DFT results

When CuGaTeS (I212121) is calculated with r2SCAN, the high-frequency edge of the phonon DOS is 321 cm^-1, the highest zone-center longitudinal optical phonon frequency is 321 cm^-1, the ⟨ωph⟩ is 165 cm^-1, the ΘD from the first moment of the phonon DOS is 317 K, the widest phononic band gap is 11 cm^-1 and the zero-point energy is 30.7 meV per atom. We ran r2SCAN+rVV10 on Bi2 Mg2 Zn1 (P3m1, trigonal) (remark: has imaginary modes; may be too low, without LO-TO splitting) and found that its high-frequency edge of the phonon DOS is 257 cm^-1. We ran r2SCAN+U on Co1 Mg2 Nb2 O8 (C2/c, monoclinic) and found that its high-frequency edge of the phonon DOS is 861 cm^-1, its ⟨ωph⟩ is 381 cm^-1, its ΘD from the first moment of the phonon DOS is 731 K, its widest phononic band gap is 0 cm^-1, its zero-point energy is 70.9 meV per atom and its cV(298 K) is 0.574 kJ/(kg K). When BaSr2S3 (P-3m1) is calculated with r2SCAN+rVV10, the high-frequency edge of the phonon DOS is 281 cm^-1, the highest zone-center longitudinal optical phonon frequency is 281 cm^-1, the ⟨ωph⟩ is 153 cm^-1, the ΘD from the first moment of the phonon DOS is 293 K, the widest phononic band gap is 8 cm^-1 and the zero-point energy is 28.4 meV per atom. When Sn3Te2S (Immm) is calculated with r2SCAN+rVV10 (remark: has imaginary modes; may be too low, without LO-TO splitting), the high-frequency edge of the phonon DOS is 186 cm^-1. We ran r2SCAN on Cd1 O2 S2 Sr2 Zn1 (P3m1, trigonal) and found that its high-frequency edge of the phonon DOS is 620 cm^-1, its highest zone-center longitudinal optical phonon frequency is 620 cm^-1, its ⟨ωph⟩ is 215 cm^-1, its ΘD from the first moment of the phonon DOS is 413 K, its widest phononic band gap is 50 cm^-1 and its zero-point energy is 40.1 meV per atom. We ran r2SCAN on As2 Cu1 La2 Mn1 O2 (P-4m2, tetragonal) and found that its high-frequency edge of the phonon DOS is 514 cm^-1, its ⟨ωph⟩ is 196 cm^-1, its ΘD from the first moment of the phonon DOS is 377 K, its widest phononic band gap is 20 cm^-1, its zero-point energy is 36.5 meV per atom and its cV(298 K) is 0.314 kJ/(kg K). We ran r2SCAN on sodium selenate (Na2SeO4) (Fddd, orthorhombic) and found that its high-frequency edge of the phonon DOS is 926 cm^-1, its highest zone-center longitudinal optical phonon frequency is 926 cm^-1, its ⟨ωph⟩ is 348 cm^-1, its ΘD from the first moment of the phonon DOS is 668 K, its widest phononic band gap is 375 cm^-1 and its zero-point energy is 64.7 meV per atom. We ran r2SCAN on LaPdSn (P-62m) and found that its high-frequency edge of the phonon DOS is 172 cm^-1, its ⟨ωph⟩ is 104 cm^-1, its ΘD from the first moment of the phonon DOS is 199 K, its widest phononic band gap is 7 cm^-1, its zero-point energy is 19.3 meV per atom and its cV(298 K) is 0.201 kJ/(kg K). When Bi2 Ca4 O9 (P-3c1, trigonal) is calculated with r2SCAN, the high-frequency edge of the phonon DOS is 611 cm^-1, the highest zone-center longitudinal optical phonon frequency is 611 cm^-1, the ⟨ωph⟩ is 313 cm^-1, the ΘD from the first moment of the phonon DOS is 601 K, the widest phononic band gap is 0 cm^-1 and the zero-point energy is 58.3 meV per atom. When Ba1 O3 Ta1 (Pm-3m, cubic) is calculated with r2SCAN (remark: may be too low, without LO-TO splitting), the high-frequency edge of the phonon DOS is 707 cm^-1. We ran r2SCAN on Bi1 P2 S6 Tl1 (P2_1, monoclinic) and found that its high-frequency edge of the phonon DOS is 658 cm^-1, its highest zone-center longitudinal optical phonon frequency is 658 cm^-1, its ⟨ωph⟩ is 228 cm^-1, its ΘD from the first moment of the phonon DOS is 438 K, its widest phononic band gap is 76 cm^-1 and its zero-point energy is 42.5 meV per atom.